Relaxed structures from a DFT study of these cases:
- (ethylcyclopentadienyl)(pyrrolyl)ruthenium adsorbed on a full inhibitor layer of bis(dimethylamino)dimethylsilane (bound by SiMe2(NMe2)2 → SiC4H12N* + C2H6N*; 1.1 per nm²) on bare TiN(100)
- the reaction Ru(EtCp)(NC4H4) → C11H12NRu* + H* (by C-H scission, on the surface's metal atoms; Ru(EtCp)(NC4H4) = (ethylcyclopentadienyl)(pyrrolyl)ruthenium) at a full inhibitor layer of bis(dimethylamino)dimethylsilane (bound by SiMe2(NMe2)2 → SiC4H12N* + C2H6N*; 1.1 per nm²) on bare TiN(100)
- the reaction [C2H6N]* + Ru(EtCp)(NC4H4) → EtCp* + [C2H6N]Ru(NC4H4) (Ru(EtCp)(NC4H4) = (ethylcyclopentadienyl)(pyrrolyl)ruthenium) at a full inhibitor layer of bis(dimethylamino)dimethylsilane (bound by SiMe2(NMe2)2 → SiC4H12N* + C2H6N*; 1.1 per nm²) on bare TiN(100)
- (ethylcyclopentadienyl)(pyrrolyl)ruthenium adsorbed on a full inhibitor layer of bis(dimethylamino)dimethylsilane (bound by SiMe2(NMe2)2 → SiC4H12N* + C2H6N*; 1.1 per nm²), less one molecule per cell, on bare TiN(100)
- the reaction Ru(EtCp)(NC4H4) → C11H12NRu* + H* (by C-H scission, on the surface's metal atoms; Ru(EtCp)(NC4H4) = (ethylcyclopentadienyl)(pyrrolyl)ruthenium) at a full inhibitor layer of bis(dimethylamino)dimethylsilane (bound by SiMe2(NMe2)2 → SiC4H12N* + C2H6N*; 1.1 per nm²), less one molecule per cell, on bare TiN(100)

They can include metastable forms and reference structures, such as a clean host or a free molecule. Learned potentials proposed many of the starting structures, and made any amorphous part.

A slab (C23H49N85RuSi2Ti80), relaxed in r2SCAN+rVV10 with the first 80 atoms held:
240
Lattice="13.3585 0 0 0 13.3585 0 0 0 27.5" pbc="T T F"
N 0 0 6
N 6.679 0 6
Ti 4.676 0.668 6
Ti 11.355 0.668 6
N 2.672 1.336 6
N 9.351 1.336 6
Ti 0.668 2.004 6
Ti 7.347 2.004 6
N 5.343 2.672 6
N 12.023 2.672 6
Ti 3.34 3.34 6
Ti 10.019 3.34 6
N 1.336 4.008 6
N 8.015 4.008 6
Ti 6.011 4.676 6
Ti 12.691 4.676 6
N 4.008 5.343 6
N 10.687 5.343 6
Ti 2.004 6.011 6
Ti 8.683 6.011 6
N 0 6.679 6
N 6.679 6.679 6
Ti 4.676 7.347 6
Ti 11.355 7.347 6
N 2.672 8.015 6
N 9.351 8.015 6
Ti 0.668 8.683 6
Ti 7.347 8.683 6
N 5.343 9.351 6
N 12.023 9.351 6
Ti 3.34 10.019 6
Ti 10.019 10.019 6
N 1.336 10.687 6
N 8.015 10.687 6
Ti 6.011 11.355 6
Ti 12.691 11.355 6
N 4.008 12.023 6
N 10.687 12.023 6
Ti 2.004 12.691 6
Ti 8.683 12.691 6
Ti 0 0 8.112
Ti 6.679 0 8.112
N 4.676 0.668 8.112
N 11.355 0.668 8.112
Ti 2.672 1.336 8.112
Ti 9.351 1.336 8.112
N 0.668 2.004 8.112
N 7.347 2.004 8.112
Ti 5.343 2.672 8.112
Ti 12.023 2.672 8.112
N 3.34 3.34 8.112
N 10.019 3.34 8.112
Ti 1.336 4.008 8.112
Ti 8.015 4.008 8.112
N 6.011 4.676 8.112
N 12.691 4.676 8.112
Ti 4.008 5.343 8.112
Ti 10.687 5.343 8.112
N 2.004 6.011 8.112
N 8.683 6.011 8.112
Ti 0 6.679 8.112
Ti 6.679 6.679 8.112
N 4.676 7.347 8.112
N 11.355 7.347 8.112
Ti 2.672 8.015 8.112
Ti 9.351 8.015 8.112
N 0.668 8.683 8.112
N 7.347 8.683 8.112
Ti 5.343 9.351 8.112
Ti 12.023 9.351 8.112
N 3.34 10.019 8.112
N 10.019 10.019 8.112
Ti 1.336 10.687 8.112
Ti 8.015 10.687 8.112
N 6.011 11.355 8.112
N 12.691 11.355 8.112
Ti 4.008 12.023 8.112
Ti 10.687 12.023 8.112
N 2.004 12.691 8.112
N 8.683 12.691 8.112
Ti 4.693 0.666 10.217
Ti 11.394 0.655 10.215
N 2.678 1.333 10.248
N 9.362 1.337 10.233
Ti 0.665 1.986 10.225
Ti 7.328 1.99 10.227
N 5.339 2.669 10.229
N 12.026 2.673 10.237
Ti 3.34 3.326 10.232
Ti 10.025 3.354 10.222
N 8.013 4.007 10.226
Ti 6.004 4.668 10.219
Ti 12.68 4.694 10.24
N 4.005 5.35 10.237
N 10.687 5.343 10.229
Ti 1.995 6.012 10.233
Ti 8.706 6.018 10.221
N 0 6.68 10.23
N 6.678 6.679 10.234
Ti 11.357 7.329 10.225
Ti 4.678 7.374 10.199
N 2.67 8.018 10.231
N 9.343 8.019 10.235
Ti 0.658 8.676 10.226
Ti 7.314 8.697 10.221
N 12.025 9.356 10.236
Ti 3.375 10.015 10.223
Ti 10.026 10.01 10.219
N 1.344 10.685 10.234
N 8.018 10.686 10.233
Ti 6.008 11.351 10.225
Ti 12.7 11.382 10.199
N 4.003 12.028 10.244
N 10.683 12.025 10.234
Ti 1.977 12.708 10.227
Ti 8.665 12.698 10.222
N 6.678 13.353 10.232
N 0.003 0.002 10.259
N 1.333 4.003 10.257
N 5.342 9.355 10.255
Ti 2.583 1.366 12.239
Ti 9.367 1.364 12.213
Ti 12.052 2.661 12.226
Ti 5.372 2.772 12.237
Ti 8.012 4.009 12.205
Ti 3.98 5.35 12.223
Ti 0.099 6.657 12.243
Ti 6.667 6.658 12.218
Ti 2.683 8.04 12.223
Ti 9.268 8.055 12.217
Ti 12.043 9.435 12.214
Ti 1.329 10.686 12.217
Ti 8.018 10.681 12.219
Ti 3.981 11.94 12.226
Ti 10.661 12.031 12.223
Ti 1.344 4.017 12.276
Ti 10.625 5.237 12.296
N 4.67 7.328 12.323
N 12.677 11.337 12.328
N 6.012 11.361 12.342
Ti 6.811 13.328 12.295
N 11.353 0.67 12.356
N 0.667 2.009 12.384
N 7.35 2.009 12.363
N 3.341 3.337 12.391
N 10.016 3.321 12.39
N 6.009 4.689 12.39
N 12.691 4.683 12.362
N 2.018 6.023 12.398
N 8.672 6.021 12.359
N 0.664 8.695 12.378
N 7.347 8.679 12.386
N 3.334 10.027 12.364
N 10.02 10.017 12.385
N 2.015 12.693 12.368
N 8.711 12.69 12.385
Ti 5.357 9.338 12.512
Ti 13.351 13.325 12.515
N 4.672 0.663 12.693
N 11.348 7.368 12.671
Si 5.037 0.697 14.384
Si 11.396 7.051 14.37
H 0.536 6.431 14.506
N 5.208 9.174 14.525
N 13.273 13.049 14.535
N 6.681 0.023 14.631
H 5.818 3.128 14.553
N 10.664 5.431 14.627
H 1.46 11.627 14.614
H 3.112 9.188 14.661
H 7.694 1.875 14.796
H 12.489 4.371 14.782
H 6.042 11.358 14.848
H 11.012 3.383 14.918
H 8.682 6.152 14.867
H 7.261 9.116 14.941
H 8.699 0.434 15.034
H 11.62 0.92 14.97
C 5.1 2.451 15.039
H 4.119 2.916 14.971
C 13.15 7.042 15.038
H 3.865 7.612 15.035
H 9.379 8.412 15.04
H 13.192 10.967 14.953
H 7.786 11.637 15.017
H 11.25 12.544 14.989
H 8.879 4.406 15.05
H 0.174 8.065 15.086
C 3.984 8.715 15.126
C 0.495 11.851 15.085
H 3.804 11.995 15.091
C 7.714 0.877 15.228
C 11.479 4.343 15.179
C 6.79 12.047 15.237
C 12.038 13.302 15.23
H 2.815 0.085 15.296
C 9.341 5.38 15.258
H 6.421 7.591 15.272
C 6.321 8.7 15.306
H 10.879 9.288 15.291
N 1.383 4.069 15.377
C 10.418 8.299 15.368
C 3.831 13.049 15.395
H 0.601 2.085 15.644
H 2.721 5.721 15.655
C 1.302 2.834 15.992
C 2.433 4.732 15.984
H 13.156 6.613 16.043
H 5.396 2.43 16.092
H 3.941 8.942 16.205
H 0.687 11.939 16.168
H 7.591 0.95 16.318
H 11.538 4.399 16.27
H 6.696 12.104 16.331
H 12.169 13.254 16.323
H 9.417 5.487 16.35
H 10.393 8.016 16.426
H 6.217 8.966 16.372
H 4.108 13.063 16.454
C 2.319 2.691 16.979
C 3.05 3.915 16.973
H 12.094 1.953 17.327
H 2.508 1.817 17.582
H 3.916 4.165 17.566
Ru 1.034 4.338 17.6
H 11.941 6.028 17.748
H 10.642 3.792 18.17
H 10.791 1.303 18.333
C 11.691 1.92 18.338
C 12.697 5.543 18.348
H 0.935 7.108 18.51
C 11.388 3.332 18.823
C 0.575 6.121 18.76
C 12.587 4.226 18.893
H 12.433 1.43 18.973
C 0.426 3.989 19.64
C 1.249 5.157 19.57
H 10.935 3.293 19.821
H 2.213 5.283 20.039
H 0.662 3.085 20.183

A slab (C23H49N85RuSi2Ti80), relaxed in r2SCAN+rVV10 with the first 80 atoms held:
240
Lattice="13.3585 0 0 0 13.3585 0 0 0 27.5" pbc="T T F"
N 0 0 6
N 6.679 0 6
Ti 4.676 0.668 6
Ti 11.355 0.668 6
N 2.672 1.336 6
N 9.351 1.336 6
Ti 0.668 2.004 6
Ti 7.347 2.004 6
N 5.343 2.672 6
N 12.023 2.672 6
Ti 3.34 3.34 6
Ti 10.019 3.34 6
N 1.336 4.008 6
N 8.015 4.008 6
Ti 6.011 4.676 6
Ti 12.691 4.676 6
N 4.008 5.343 6
N 10.687 5.343 6
Ti 2.004 6.011 6
Ti 8.683 6.011 6
N 0 6.679 6
N 6.679 6.679 6
Ti 4.676 7.347 6
Ti 11.355 7.347 6
N 2.672 8.015 6
N 9.351 8.015 6
Ti 0.668 8.683 6
Ti 7.347 8.683 6
N 5.343 9.351 6
N 12.023 9.351 6
Ti 3.34 10.019 6
Ti 10.019 10.019 6
N 1.336 10.687 6
N 8.015 10.687 6
Ti 6.011 11.355 6
Ti 12.691 11.355 6
N 4.008 12.023 6
N 10.687 12.023 6
Ti 2.004 12.691 6
Ti 8.683 12.691 6
Ti 0 0 8.112
Ti 6.679 0 8.112
N 4.676 0.668 8.112
N 11.355 0.668 8.112
Ti 2.672 1.336 8.112
Ti 9.351 1.336 8.112
N 0.668 2.004 8.112
N 7.347 2.004 8.112
Ti 5.343 2.672 8.112
Ti 12.023 2.672 8.112
N 3.34 3.34 8.112
N 10.019 3.34 8.112
Ti 1.336 4.008 8.112
Ti 8.015 4.008 8.112
N 6.011 4.676 8.112
N 12.691 4.676 8.112
Ti 4.008 5.343 8.112
Ti 10.687 5.343 8.112
N 2.004 6.011 8.112
N 8.683 6.011 8.112
Ti 0 6.679 8.112
Ti 6.679 6.679 8.112
N 4.676 7.347 8.112
N 11.355 7.347 8.112
Ti 2.672 8.015 8.112
Ti 9.351 8.015 8.112
N 0.668 8.683 8.112
N 7.347 8.683 8.112
Ti 5.343 9.351 8.112
Ti 12.023 9.351 8.112
N 3.34 10.019 8.112
N 10.019 10.019 8.112
Ti 1.336 10.687 8.112
Ti 8.015 10.687 8.112
N 6.011 11.355 8.112
N 12.691 11.355 8.112
Ti 4.008 12.023 8.112
Ti 10.687 12.023 8.112
N 2.004 12.691 8.112
N 8.683 12.691 8.112
Ti 4.694 0.666 10.22
Ti 11.395 0.656 10.213
N 2.678 1.333 10.248
N 9.362 1.336 10.232
Ti 0.665 1.986 10.227
Ti 7.328 1.99 10.226
N 5.339 2.669 10.228
N 12.026 2.673 10.235
Ti 3.339 3.327 10.234
Ti 10.025 3.354 10.22
N 8.013 4.007 10.225
Ti 6.003 4.667 10.218
Ti 12.681 4.693 10.241
N 4.004 5.349 10.237
N 10.688 5.344 10.227
Ti 1.995 6.011 10.234
Ti 8.706 6.019 10.22
N 0 6.68 10.232
N 6.677 6.679 10.234
Ti 11.356 7.331 10.217
Ti 4.676 7.374 10.2
N 2.67 8.018 10.231
N 9.343 8.019 10.235
Ti 0.657 8.675 10.226
Ti 7.314 8.697 10.221
N 12.025 9.356 10.238
Ti 3.375 10.015 10.222
Ti 10.027 10.008 10.219
N 1.344 10.685 10.236
N 8.019 10.685 10.232
Ti 6.009 11.35 10.225
Ti 12.701 11.382 10.203
N 4.003 12.028 10.244
N 10.684 12.024 10.235
Ti 1.976 12.709 10.225
Ti 8.665 12.697 10.221
N 6.678 13.352 10.231
N 0.003 0.002 10.258
N 1.332 4.003 10.26
N 5.342 9.354 10.255
Ti 2.584 1.365 12.24
Ti 9.367 1.363 12.212
Ti 12.051 2.663 12.224
Ti 5.375 2.772 12.235
Ti 8.013 4.009 12.203
Ti 3.98 5.35 12.223
Ti 0.096 6.658 12.243
Ti 6.667 6.657 12.218
Ti 2.682 8.04 12.223
Ti 9.269 8.055 12.218
Ti 12.043 9.433 12.218
Ti 1.328 10.688 12.217
Ti 8.019 10.679 12.219
Ti 3.981 11.939 12.226
Ti 10.664 12.031 12.221
Ti 1.342 4.019 12.286
Ti 10.624 5.238 12.291
N 4.669 7.328 12.322
N 12.68 11.339 12.344
N 6.012 11.359 12.341
Ti 6.811 13.323 12.293
N 11.351 0.669 12.355
N 0.666 2.01 12.382
N 7.351 2.008 12.36
N 3.341 3.336 12.39
N 10.015 3.321 12.384
N 6.009 4.69 12.387
N 12.688 4.684 12.363
N 2.016 6.024 12.4
N 8.672 6.021 12.357
N 0.663 8.694 12.382
N 7.347 8.678 12.386
N 3.333 10.027 12.362
N 10.021 10.017 12.386
N 2.016 12.69 12.367
N 8.712 12.688 12.384
Ti 5.357 9.337 12.51
Ti 13.352 13.329 12.524
N 4.674 0.661 12.691
N 11.346 7.366 12.682
Si 5.048 0.702 14.381
Si 11.363 7.041 14.38
H 5.945 3.079 14.529
H 0.488 6.429 14.546
N 5.197 9.17 14.525
N 13.311 13.166 14.542
N 6.683 0.006 14.63
N 10.644 5.413 14.625
H 3.099 9.146 14.638
H 1.325 11.582 14.674
H 7.737 1.837 14.785
H 11.017 3.36 14.799
H 12.484 4.373 14.818
H 6.017 11.35 14.848
H 11.908 1.32 14.923
H 4.221 2.982 14.891
H 8.657 6.118 14.865
H 8.707 0.376 15.04
C 5.169 2.463 15.006
H 8.859 4.367 14.999
H 3.882 7.588 15.035
H 9.314 8.372 15.02
H 7.247 9.12 14.953
H 7.764 11.604 15.012
C 11.452 4.306 15.148
C 13.103 7.043 15.075
H 0.129 8.066 15.117
C 3.975 8.694 15.117
H 13.015 11.141 15.123
H 3.795 12.021 15.098
C 7.731 0.843 15.226
C 9.315 5.338 15.239
C 0.414 11.952 15.162
C 6.775 12.03 15.235
H 2.809 0.113 15.272
C 12.217 0.344 15.306
N 1.449 4.078 15.275
H 6.411 7.589 15.273
C 6.307 8.698 15.31
H 10.799 9.267 15.298
H 11.314 13.053 15.278
C 10.349 8.271 15.364
C 3.823 13.077 15.392
H 2.633 5.854 15.472
H 0.865 2.037 15.61
C 2.454 4.85 15.828
C 1.511 2.852 15.914
H 5.426 2.456 16.07
H 13.1 6.624 16.084
H 11.436 4.286 16.241
H 3.915 8.929 16.193
H 0.667 12.101 16.227
H 7.606 0.93 16.315
H 9.38 5.411 16.335
H 6.684 12.087 16.33
H 12.479 0.462 16.371
H 10.31 7.983 16.42
H 6.195 8.958 16.377
H 4.083 13.1 16.456
C 3.185 4.118 16.805
C 2.575 2.83 16.862
H 4.047 4.463 17.354
H 2.876 1.99 17.468
Ru 1.157 4.336 17.509
H 11.822 5.569 17.728
H 11.4 2.771 17.812
C 12.671 5.236 18.305
H 13.333 1.246 18.45
H 0.588 7.077 18.389
C 0.431 6.045 18.664
C 11.862 2.793 18.803
C 12.837 3.929 18.865
H 11.759 0.636 18.968
C 12.485 1.437 19.11
H 11.049 2.99 19.513
C 1.306 5.244 19.456
C 0.721 3.945 19.58
H 2.248 5.557 19.878
H 12.839 1.386 20.141
H 1.152 3.112 20.114

A slab (C12H36N84Si2Ti80), relaxed in r2SCAN+rVV10 with the first 80 atoms held:
214
Lattice="13.3585 0 0 0 13.3585 0 0 0 25" pbc="T T F"
N 0 0 6
N 6.679 0 6
Ti 4.676 0.668 6
Ti 11.355 0.668 6
N 2.672 1.336 6
N 9.351 1.336 6
Ti 0.668 2.004 6
Ti 7.347 2.004 6
N 5.343 2.672 6
N 12.023 2.672 6
Ti 3.34 3.34 6
Ti 10.019 3.34 6
N 1.336 4.008 6
N 8.015 4.008 6
Ti 6.011 4.676 6
Ti 12.691 4.676 6
N 4.008 5.343 6
N 10.687 5.343 6
Ti 2.004 6.011 6
Ti 8.683 6.011 6
N 0 6.679 6
N 6.679 6.679 6
Ti 4.676 7.347 6
Ti 11.355 7.347 6
N 2.672 8.015 6
N 9.351 8.015 6
Ti 0.668 8.683 6
Ti 7.347 8.683 6
N 5.343 9.351 6
N 12.023 9.351 6
Ti 3.34 10.019 6
Ti 10.019 10.019 6
N 1.336 10.687 6
N 8.015 10.687 6
Ti 6.011 11.355 6
Ti 12.691 11.355 6
N 4.008 12.023 6
N 10.687 12.023 6
Ti 2.004 12.691 6
Ti 8.683 12.691 6
Ti 0 0 8.112
Ti 6.679 0 8.112
N 4.676 0.668 8.112
N 11.355 0.668 8.112
Ti 2.672 1.336 8.112
Ti 9.351 1.336 8.112
N 0.668 2.004 8.112
N 7.347 2.004 8.112
Ti 5.343 2.672 8.112
Ti 12.023 2.672 8.112
N 3.34 3.34 8.112
N 10.019 3.34 8.112
Ti 1.336 4.008 8.112
Ti 8.015 4.008 8.112
N 6.011 4.676 8.112
N 12.691 4.676 8.112
Ti 4.008 5.343 8.112
Ti 10.687 5.343 8.112
N 2.004 6.011 8.112
N 8.683 6.011 8.112
Ti 0 6.679 8.112
Ti 6.679 6.679 8.112
N 4.676 7.347 8.112
N 11.355 7.347 8.112
Ti 2.672 8.015 8.112
Ti 9.351 8.015 8.112
N 0.668 8.683 8.112
N 7.347 8.683 8.112
Ti 5.343 9.351 8.112
Ti 12.023 9.351 8.112
N 3.34 10.019 8.112
N 10.019 10.019 8.112
Ti 1.336 10.687 8.112
Ti 8.015 10.687 8.112
N 6.011 11.355 8.112
N 12.691 11.355 8.112
Ti 4.008 12.023 8.112
Ti 10.687 12.023 8.112
N 2.004 12.691 8.112
N 8.683 12.691 8.112
Ti 4.692 0.659 10.231
Ti 11.388 0.658 10.206
N 2.677 1.333 10.238
N 9.36 1.338 10.237
Ti 0.658 1.973 10.214
Ti 7.329 1.991 10.228
N 5.341 2.668 10.232
N 12.023 2.673 10.236
Ti 3.345 3.327 10.219
Ti 10.023 3.356 10.229
N 1.33 4.001 10.238
N 8.013 4.008 10.23
Ti 6.007 4.671 10.217
Ti 12.671 4.695 10.239
N 4.007 5.35 10.234
N 10.687 5.344 10.239
Ti 1.998 6.018 10.223
Ti 8.712 6.017 10.229
N -0.001 6.68 10.232
N 6.681 6.679 10.236
Ti 11.355 7.332 10.217
Ti 4.679 7.373 10.2
N 2.671 8.02 10.23
N 9.344 8.019 10.237
Ti 0.656 8.674 10.223
Ti 7.316 8.698 10.223
N 12.025 9.358 10.239
Ti 3.378 10.014 10.223
Ti 10.026 10.009 10.219
N 1.343 10.683 10.235
N 8.018 10.687 10.235
Ti 6.008 11.351 10.23
Ti 12.7 11.386 10.209
N 4.003 12.025 10.239
N 10.681 12.026 10.237
Ti 1.983 12.703 10.214
Ti 8.662 12.7 10.226
N 6.678 13.353 10.239
N 0.002 0 10.253
N 5.344 9.354 10.256
Ti 2.581 1.365 12.223
Ti 9.364 1.365 12.22
Ti 12.048 2.654 12.225
Ti 5.359 2.769 12.23
Ti 1.344 4.012 12.215
Ti 8.01 4.008 12.215
Ti 3.98 5.351 12.22
Ti 0.1 6.656 12.239
Ti 6.668 6.657 12.219
Ti 2.683 8.038 12.224
Ti 9.271 8.055 12.223
Ti 12.044 9.436 12.218
Ti 1.327 10.686 12.212
Ti 8.018 10.685 12.223
Ti 3.981 11.931 12.229
Ti 10.666 12.035 12.224
N 11.348 0.671 12.347
Ti 10.638 5.232 12.316
N 4.67 7.326 12.32
N 6.011 11.362 12.348
N 2.017 12.681 12.337
Ti 6.803 13.341 12.309
N 0.668 2.011 12.371
N 7.344 2.013 12.368
N 3.334 3.338 12.382
N 10.018 3.32 12.403
N 6.005 4.685 12.396
N 12.698 4.678 12.38
N 2.014 6.017 12.399
N 8.676 6.021 12.367
N 0.665 8.691 12.381
N 7.35 8.679 12.386
N 3.332 10.02 12.361
N 10.021 10.021 12.384
N 12.683 11.344 12.36
N 8.707 12.693 12.394
Ti 5.361 9.332 12.521
Ti 0 13.328 12.525
N 4.657 0.677 12.666
N 11.36 7.374 12.695
Si 4.904 0.569 14.379
Si 11.369 7.098 14.399
N 5.222 9.165 14.523
N 0.003 13.291 14.516
N 6.603 0.06 14.646
H 3.126 9.082 14.64
N 10.687 5.46 14.671
H 0.502 6.508 14.673
H 12.842 1.932 14.788
H 5.219 3.063 14.825
H 0.833 11.382 14.791
H 3.87 11.643 14.778
H 7.388 2.016 14.853
H 12.535 4.454 14.865
H 8.679 6.112 14.857
H 6.148 11.354 14.856
H 9.293 8.41 14.984
H 7.272 9.219 14.95
H 8.558 0.707 15.073
H 8.934 4.38 15.098
H 3.947 7.56 15.093
C 4.014 8.668 15.133
H 7.861 11.786 15.054
H 2.733 12.973 15.079
C 4.657 2.218 15.243
H 3.601 2.501 15.212
H 11.097 3.462 15.152
C 13.093 7.134 15.151
H 0.117 8.158 15.153
C 3.778 12.664 15.178
C 7.524 1.02 15.267
C 12.707 0.961 15.276
C 11.542 4.451 15.308
C 9.355 5.377 15.285
H 6.506 7.668 15.328
C 10.325 8.334 15.34
C 6.351 8.77 15.324
H 10.759 9.335 15.258
C 0.126 12.073 15.269
C 6.829 12.101 15.259
H 11.617 0.793 15.387
H 12.526 11.526 15.37
H 13.036 6.788 16.188
H 3.947 8.947 16.198
H 4.018 12.58 16.243
H 13.124 1.049 16.293
H 4.958 2.133 16.292
H 0.501 12.26 16.289
H 7.385 1.055 16.356
H 11.625 4.617 16.391
H 9.408 5.519 16.373
H 10.278 8.068 16.401
H 6.229 9.068 16.379
H 6.708 12.147 16.35

A slab (C23H49N85RuSi2Ti80), relaxed in r2SCAN+rVV10 with the first 80 atoms held:
240
Lattice="13.3585 0 0 0 13.3585 0 0 0 27.5" pbc="T T F"
N 0 0 6
N 6.679 0 6
Ti 4.676 0.668 6
Ti 11.355 0.668 6
N 2.672 1.336 6
N 9.351 1.336 6
Ti 0.668 2.004 6
Ti 7.347 2.004 6
N 5.343 2.672 6
N 12.023 2.672 6
Ti 3.34 3.34 6
Ti 10.019 3.34 6
N 1.336 4.008 6
N 8.015 4.008 6
Ti 6.011 4.676 6
Ti 12.691 4.676 6
N 4.008 5.343 6
N 10.687 5.343 6
Ti 2.004 6.011 6
Ti 8.683 6.011 6
N 0 6.679 6
N 6.679 6.679 6
Ti 4.676 7.347 6
Ti 11.355 7.347 6
N 2.672 8.015 6
N 9.351 8.015 6
Ti 0.668 8.683 6
Ti 7.347 8.683 6
N 5.343 9.351 6
N 12.023 9.351 6
Ti 3.34 10.019 6
Ti 10.019 10.019 6
N 1.336 10.687 6
N 8.015 10.687 6
Ti 6.011 11.355 6
Ti 12.691 11.355 6
N 4.008 12.023 6
N 10.687 12.023 6
Ti 2.004 12.691 6
Ti 8.683 12.691 6
Ti 0 0 8.112
Ti 6.679 0 8.112
N 4.676 0.668 8.112
N 11.355 0.668 8.112
Ti 2.672 1.336 8.112
Ti 9.351 1.336 8.112
N 0.668 2.004 8.112
N 7.347 2.004 8.112
Ti 5.343 2.672 8.112
Ti 12.023 2.672 8.112
N 3.34 3.34 8.112
N 10.019 3.34 8.112
Ti 1.336 4.008 8.112
Ti 8.015 4.008 8.112
N 6.011 4.676 8.112
N 12.691 4.676 8.112
Ti 4.008 5.343 8.112
Ti 10.687 5.343 8.112
N 2.004 6.011 8.112
N 8.683 6.011 8.112
Ti 0 6.679 8.112
Ti 6.679 6.679 8.112
N 4.676 7.347 8.112
N 11.355 7.347 8.112
Ti 2.672 8.015 8.112
Ti 9.351 8.015 8.112
N 0.668 8.683 8.112
N 7.347 8.683 8.112
Ti 5.343 9.351 8.112
Ti 12.023 9.351 8.112
N 3.34 10.019 8.112
N 10.019 10.019 8.112
Ti 1.336 10.687 8.112
Ti 8.015 10.687 8.112
N 6.011 11.355 8.112
N 12.691 11.355 8.112
Ti 4.008 12.023 8.112
Ti 10.687 12.023 8.112
N 2.004 12.691 8.112
N 8.683 12.691 8.112
Ti 4.695 0.669 10.225
Ti 11.401 0.659 10.208
N 9.366 1.336 10.232
Ti 0.674 1.993 10.237
Ti 7.33 1.991 10.224
N 5.335 2.672 10.24
N 12.032 2.674 10.24
Ti 3.334 3.359 10.248
Ti 10.03 3.354 10.22
N 8.005 4.007 10.227
Ti 5.971 4.677 10.237
N 10.692 5.34 10.225
Ti 2.027 6.024 10.231
Ti 8.701 6.012 10.221
N 0.007 6.678 10.226
N 6.668 6.677 10.239
Ti 4.643 7.35 10.222
Ti 11.35 7.329 10.248
N 2.666 8.018 10.228
N 9.336 8.017 10.227
Ti 0.683 8.665 10.215
Ti 7.303 8.69 10.207
N 12.028 9.356 10.232
Ti 3.373 9.99 10.218
Ti 10.019 10.011 10.214
N 1.347 10.683 10.237
N 8.016 10.683 10.226
Ti 6.011 11.351 10.221
Ti 12.704 11.383 10.206
N 4.003 12.021 10.245
N 10.686 12.026 10.232
Ti 1.977 12.707 10.214
Ti 8.667 12.698 10.217
N 6.678 13.353 10.226
N 0.007 0.005 10.256
N 2.682 1.34 10.254
N 1.337 4.011 10.277
Ti 12.7 4.688 10.252
N 4.002 5.347 10.261
N 5.339 9.348 10.254
Ti 2.587 1.355 12.246
Ti 9.371 1.36 12.21
Ti 12.057 2.658 12.231
Ti 8.017 4.005 12.203
Ti 6.658 6.647 12.226
Ti 0.071 6.669 12.237
Ti 9.268 8.058 12.204
Ti 12.036 9.441 12.203
Ti 1.327 10.687 12.218
Ti 8.023 10.679 12.212
Ti 3.986 11.941 12.216
Ti 10.67 12.032 12.217
Ti 5.378 2.774 12.253
N 3.349 3.315 12.348
Ti 10.626 5.229 12.288
N 1.987 6.043 12.306
N 4.669 7.333 12.329
N 0.638 8.706 12.326
N 6.013 11.355 12.333
N 2.026 12.68 12.347
Ti 6.821 13.318 12.284
N 11.354 0.669 12.353
N 0.676 2.01 12.388
N 7.358 2.003 12.352
N 10.016 3.314 12.387
Ti 1.346 4.042 12.388
N 6.011 4.687 12.403
N 12.686 4.684 12.374
N 8.668 6.017 12.353
Ti 2.672 8.062 12.412
N 7.352 8.676 12.351
N 3.339 10.034 12.36
N 10.02 10.018 12.379
N 12.686 11.342 12.355
N 8.72 12.684 12.374
Ti 3.939 5.381 12.463
Ti 5.384 9.334 12.537
Ti 13.357 13.322 12.539
N 11.322 7.364 12.606
N 4.687 0.636 12.696
H 2.481 8.064 14.155
Si 11.342 7.062 14.314
Si 5.112 0.68 14.383
H 0.534 6.566 14.386
H 6.099 3.043 14.499
N 5.413 9.149 14.497
N 0.027 13.243 14.517
C 3.263 5.046 14.622
N 10.661 5.43 14.611
H 6.833 7.609 14.588
N 6.74 13.314 14.606
N 1.972 4.508 14.664
H 1.047 11.418 14.723
H 7.801 1.786 14.774
H 12.725 1.834 14.835
H 4.371 2.927 14.823
H 12.53 4.454 14.799
H 8.659 6.083 14.846
H 6.151 11.28 14.759
C 13.087 7.072 14.941
H 9.277 8.407 14.923
H 4.042 10.674 14.881
H 8.761 0.317 15.018
C 5.321 2.421 14.956
H 11.098 3.411 14.959
H 8.912 4.344 15.042
H 7.87 11.585 14.983
H 3.251 12.452 15.045
C 5.948 7.972 15.13
H 0.091 8.091 15.086
C 7.79 0.79 15.207
C 11.521 4.394 15.198
C 9.341 5.336 15.243
H 5.205 7.158 15.177
H 10.762 9.288 15.238
C 0.307 12.039 15.248
C 6.862 11.975 15.188
C 12.703 0.855 15.326
C 10.308 8.293 15.28
C 4.422 9.765 15.345
H 12.77 11.405 15.401
H 11.64 0.602 15.509
H 3.558 9.105 15.488
C 3.788 13.298 15.473
H 3.035 0.721 15.636
C 1.801 3.846 15.873
C 3.884 4.713 15.875
H 13.133 6.547 15.899
H 5.53 2.431 16.029
H 0.893 3.299 16.086
H 4.914 4.927 16.125
H 6.285 8.18 16.161
H 0.728 12.254 16.243
H 7.664 0.871 16.295
H 13.18 0.973 16.313
H 11.559 4.482 16.291
H 9.416 5.451 16.333
H 10.247 7.988 16.33
H 4.84 10.039 16.33
H 6.739 12.005 16.279
H 4.177 12.996 16.45
C 3 3.869 16.631
Ru 2.311 5.861 16.732
H 1.69 8.792 16.698
H 4.183 7.99 17.299
H 12.521 7.927 17.362
C 1.949 7.985 17.369
H 3.2 3.336 17.551
C 3.27 7.559 17.671
H 12.261 5.418 17.942
C 1.019 7.172 18.084
C 12.918 7.454 18.262
C 12.088 6.236 18.643
C 3.172 6.435 18.553
H 11.022 6.47 18.65
C 1.777 6.185 18.787
H 3.999 5.886 18.98
H 12.824 8.212 19.051
H 1.374 5.419 19.433
H 12.351 5.874 19.638
